Computed values

Q: What does HSE06 (partly with r²SCAN force constants) + T-matrix and Boltzmann transport give for a lanthanum substitutional in diamond (C) (charge state q = 0, spin S = 1/2, defect density 1×10²⁰ cm⁻³) (remark: the same calculation in r2SCAN missed its lab check; leaves out scattering by the defect's spin or reorientation; rough, as its electronic state depends on the k-points; the force constants are rough)?
A: The average inverse relaxation time for phonon-defect scattering at 4 THz (force-constant change ΔK only) is 0.84 ns⁻¹, the average inverse relaxation time for phonon-defect scattering at 6 THz (force-constant change ΔK only) is 4.9 ns⁻¹, the average inverse relaxation time for phonon-defect scattering at 8 THz (force-constant change ΔK only) is 21 ns⁻¹, the average inverse relaxation time for phonon-defect scattering at 12 THz (force-constant change ΔK only) is 290 ns⁻¹, the average inverse relaxation time for phonon-defect scattering at 16 THz (force-constant change ΔK only) is 200 ns⁻¹ and the average inverse relaxation time for phonon-defect scattering at 24 THz (force-constant change ΔK only) is 150 ns⁻¹.

Task: estimate the DFT-r2SCAN result for Si migration by the vacancy mechanism in IrAl (space group Pm-3m) (on Ir's site, paired with a vacancy of Ir) (remark: not checked against measurements; the ideal crystal is unstable in this method; an upper bound; activation energies built on it missed their lab check).
Answer: Em (3D) 3.94 eV and highest saddle-point energy for solute jumps, relative to the most stable solute–vacancy pair 0.84 eV

Q: What does RPBE on rescaled r²SCAN geometries give for a free-standing 1.34 nm thick (001) film of Cu3Al (space group Pmmn) (with the a axis shorter than b, 12 atomic layers, both faces Al/Cu-terminated and cut 0.77 Å above the next Cu layer, 300 K, current along [100]) (remark: not checked against measurements)?
A: The ballistic electrical conductance per unit transverse length is 14.7 G₀/nm, the conductance per unit cross-section in the ballistic limit is 0.828 ×10¹⁵ S/m², the ballistic conductance per unit area relative to bulk is 0.817 and the conductivity relative to bulk at the same constant relaxation time is 0.781.

Q: What does rev-vdW-DF2 give for AlH3(N(CH3)3) adsorbed on Al-terminated D023-ZrAl3(110) (remark: some starts fell apart, so it may be short-lived)?
A: The shortest Al(adsorbate)–Al(surface) bond length is 2.72 angstrom, the shortest adsorbate-to-substrate Al–Zr bond distance is 2.82 angstrom, the shortest adsorbate-to-substrate H–Al bond distance is 1.70 angstrom, the Al–N bond length in the adsorbate is 2.11 angstrom, the C–N bond length in the adsorbate is 1.49 angstrom and the longest aluminum-hydrogen bond length in the adsorbate is 1.99 angstrom.

Q: What does HSE06 on r²SCAN+rVV10 geometries give for a freestanding HfO2 membrane with (101) faces and 8 cation layers, derived from the polar oIII polymorph (Pca2_1) (c as polar axis, F⁻ bound to the positive polar surface and F on O sites of the negative one, areal density 2 per 36 Å² each) (remark: not checked against measurements; the bare film is only metastable; it may have no barrier to the lower form; only metastable)?
A: The ionisation potential shift relative to the clean slab (measured from the bulk valence band maximum, averaged over the two faces) is 0.89 eV.

Q: What does r²SCAN+rVV10 give for the etch step CHF3(g) → CHF2 (on 1 O) + F (on 1 W) (CHF3 breaking its C-F bond) on bare monoclinic WO3(001) (1.08 nm² cell)?
A: The Bader charge on the reacting W atom in the transition state is 3.21 e, the Bader charge on the reacting O atom in the transition state is -0.90 e, the Bader charge on the reacting C atom in the transition state is 1.73 e and the Bader charge on the reacting F atom in the transition state is -0.71 e.

Q: What does HISS give for interstitial O near SiO2 on Si-strained Si0.75Ge0.25(110) (1.8 Å into Si0.75Ge0.25 from interface 1, Si coordination 2 (charge 0) and 2 (charge -2)) (remark: one site in one model; the same calculation in HSE06 missed its lab check)?
A: The effective correlation energy U for defect charge q = -1 is -1.18 eV.

Task: estimate the DFT-HSE06 result for iron incorporated on the germanium sublattice in tetragonal GeO2 (charge 0, spin 1, about D2h symmetry, nucleus: O with 3 Ge at 1.87 to 1.91 Å, 3.45 Å from the atom with the most spin, mean of 4 alike).
Answer: Fermi contact hyperfine coupling a_iso of ¹⁷O -1.01 MHz, electron–nuclear dipolar coupling constant T for ¹⁷O (A∥ = A_iso + 2T) -0.38 MHz, electric quadrupole interaction constant eQV_zz/h of O-17 7.96 MHz, EFG asymmetry (Vxx − Vyy)/Vzz 0.05, spin density integrated over the atom's Voronoi cell 0.001 electrons and atomic p spin population ρp (PAW sphere) 0.001 electrons

Q: What does PBEsol on rescaled r²SCAN geometries give for Cl trapped at a vacancy of C in Ti2AlC (space group P63/mmc) (remark: not checked against measurements)?
A: The common logarithm of the vacancy content per matrix atom that puts half of the Cl in Cl–vacancy complexes at 100 °C is -34.5, the common logarithm of the vacancy content per matrix atom that puts half of the Cl in Cl–vacancy complexes at 400 °C is -19.2 and the common logarithm of the vacancy content per matrix atom that puts half of the Cl in Cl–vacancy complexes at 800 °C is -12.1.

Q: What does transition-state theory on rev-vdW-DF2//r²SCAN+rVV10 give for the etch step SF6(g) → 2 F (each on 1 Si) + SF4 (on 1 Ge), where the SF4 is held only through its F, with no bond from its S to the surface (SF6 breaking its S-F bond) on bare (100) surface of Si0.5Ge0.5, p(2×2) reconstructed with tilted dimers (cell area 1.22 nm²) (remark: not checked against measurements; one random arrangement of the alloy)?
A: The common logarithm of the rate in s⁻¹ per empty site for crossing the barrier from the gas at 1 Torr and 25 °C is 3.1, the common logarithm of the rate in s⁻¹ per empty site for crossing the barrier from the gas at 1 Torr and 250 °C is 3.1, the common logarithm of the rate in s⁻¹ per empty site for crossing the barrier from the gas at 1 Torr and 600 °C is 3.4, the common logarithm of the rate coefficient in s⁻¹ for crossing the barrier from the adsorbed state at 25 °C is 10.0, the common logarithm of the rate coefficient in s⁻¹ for crossing the barrier from the adsorbed state at 250 °C is 11.3 and the common logarithm of the rate coefficient in s⁻¹ for crossing the barrier from the adsorbed state at 600 °C is 12.0.

Q: What does HSE06 ΔSCF on r²SCAN geometries give for a Ga atom (with a share of the trapped electrons; neighbours O at 1.94, 1.98 and 2.00 Å; nearest metal Zn at 2.49 Å; 4.29 Å from the defect) at interstitial H (charge -1; as a hydroxyl; nearest metals Zn at 2.4 Å, Zn at 2.5 Å, Zn at 2.6 Å, Zn at 2.7 Å and In at 2.8 Å) in amorphous In-Ga-Zn oxide (In:Ga:Zn = 1:1:2) (remark: not checked against measurements; a learned potential made the glass; it may ionize in a larger cell; metals trap two of the electrons, and in HSE06 such forms are almost never as stable as charge +1; without the cell's charged background, about 0.2 eV higher per unit of positive charge)?
A: The Ga 2p BE shift vs. mean Ga BE of the defect-free film is -0.79 eV.

Task: estimate the HSE06 ΔSCF on r²SCAN+rVV10 geometries result for a surface Ti atom (bonded to 5 O, and to O of the adsorbate; 1.6 Å below the adsorbate-free surface's top heavy atom) beside the adsorbed product of the step O-Ti(NMe2)3* + O3 → O-Ti(NMe2)2(NMeCH2-OOOH)* (earlier: Ti(NMe2)4 binds at O-H and loses NMe2 as HNMe2) on (001)-oriented anatase TiO2 after surface hydroxylation (4.7 × 10¹⁴ terminal OH groups/cm²) (θ = 0.78 nm⁻²) (remark: its lab check passed, but had no case like this; the real surface's full reconstruction is left out; the product may have lower forms; less sure, as electrons probably drifted into a level that the hole pulls down; less sure for a transition metal in a compound).
Answer: binding energy offset of the titanium 2p3/2 photoemission peak from the substrate's own peak -0.08 eV